First-principles data

r2SCAN run on Sc4CoIr2Zn (R-3m, #166) finished: bulk elastic modulus = 131 GPa
r2SCAN run on LiIr (P-6m2, #187) finished: bulk elastic modulus = 157 GPa